{"formula": "Cs3AuSe", "sg": "P63/mmc", "xc": "HSE06@PBE", "theoretical minimum direct band gap [eV]": 2.656}